Calculated properties

TiGeTe₄ in #36 by r2SCAN + spin-orbit coupling (remark: The undoped crystal's own electrons and holes change the coefficient by 10 μV/K or more up to 10¹⁸ per cm³ at 300 K, up to 10¹⁹ at 600 K and up to 10²⁰ at 900 K, and the second set's often at heavier doping and lower temperature too. Those values hang on the gap, and on giving electrons and holes the same relaxation time. r2SCAN usually makes a gap too narrow. HSE06 gives these bands a gap of 0.61 eV) -> S (undoped, 300 K) 11 μV K⁻¹, S (undoped, 600 K) 20 μV K⁻¹, S (undoped, 900 K) 51 μV K⁻¹
SrBiCuOSe₂ in #11, n-type carriers by HSE06 + spin-orbit coupling -> maximum S²σ/τ at room temperature 11 ×10¹⁰ W/(m K² s), maximum S²σ/τ at 600 K 18 ×10¹⁰ W/(m K² s), maximum S²σ/τ at 900 K 21 ×10¹⁰ W/(m K² s)